Computed values

PET-OMat-S (machine-learned potential) gives Ge₂SSe [P2₁/c] (remark: doubtful: it includes the strain energy of another functional's geometry) a ΔH_f of -0.2 eV per atom.
GGA-PBEsol predicts that Li₂ZrN₂ [P3̄m1] (+3% uniaxial deformation along [112̄0]) has a static dielectric constant of 40.
r²SCAN gives GeSi2 [P-3m1] (+1% biaxial strain in the (0001) plane) (remark: without LO-TO splitting) a top zone-centre optical mode of 495 1/cm.
r²SCAN gives MgCdZnSe3 [P3m1] (on the lattice of MgCdZnS3) a direction-averaged hole mass m_h (harmonic mean) of 0.382 m₀.
PET-OMat-S (machine-learned potential) gives SnSi₂ [P6/mmm] (at 3 GPa) an enthalpy with the Imma phase taken as zero of 203.9 meV atom⁻¹.
GGA-PBE predicts that Ga2CS [P3m1] (+3% biaxial strain in the (0001) plane) has a volume per atom of 18 Å^3/atom.
DFT-LDA gives SiN2O7 [P63/m] a volume per atom of 9 Å^3/atom.
SevenNet-l3i5 (machine-learned potential) predicts that Cs₂PbSnI₆ [P4/m] has a ΔH_f of -1.1 eV per atom.
GGA-PBE predicts that an isolated sheet of Sr₃SnO₄ (remark: doubtful) has a conduction band minimum below the vacuum level of 2.4 eV.
PET-OMat-S+D3(BJ) (machine-learned potential) predicts that Zn2CdO3 [Cmc21] (+3% biaxial strain in the (001) plane, other dimensions held) has an E_strain of 19.55 meV atom⁻¹ and an average of the two in-plane principal stresses (tension taken as positive) of 7.292 GPa.
TASK predicts that rock-salt BaO [Fm3̄m] has a calculated minimum direct band gap of 3.421 eV. In experiments on BaO (Fm-3m), the smallest direct gap is 3.98 eV (NaCl type, single crystal, 2 K, direct gap at X point).
r²SCAN gives FeCoPt₂ [Cmmm] a magnetic moment per atom of 1.5 μB per atom.
GGA-PBE predicts that HfMoN₂ [Imm2] has a ΔH_f of -0.9 eV per atom.
MACE-MPA-0 (machine-learned potential) gives BiAlAsSb [R3m] a ΔH_f of 0.1 eV per atom.
r²SCAN gives LaLuY2O6 [Pm] a CBM effective mass of 1.19 m₀.
GGA-PBEsol gives TiNb₃N₂ [Imm2] a ΔH_f of -1.1 eV per atom.